Simulation summary

Task: estimate the r2SCAN result for Nb2Rh2AlSb [I-42d] (on the lattice of Nb2Rh2InSb).
Answer: C33 214.8 GPa, C44 73.57 GPa, Poisson's ratio νH in the Hill approximation 0.291, vL (polycrystal) 5.477 km/s, vt (polycrystal) 2.971 km/s and Debye temperature (elastic) 366.6 K